Calculated properties

We ran r2SCAN+rVV10 on the band of the O-H stretch of weakly hydrogen-bonded OH bonded to Si (one mode per cell) at the reacting site after the step O-H* + O-Hf(NEtMe)3* → (O)2Hf(NEtMe)2* + HNEtMe (earlier: Hf(NEtMe)4 binds at O-H and loses NEtMe as HNEtMe) on amorphous SiO2 slab bearing 4.1 OH per square nanometer of surface (1.5 nm² cell) (remark: such values missed their lab check in r2SCAN+rVV10; one small patch, and a learned potential made the glass; the product may have lower forms; rough for a hydrogen-bonded group) and found that its anharmonic vibrational frequency in the Morse approximation is 3571 cm^-1.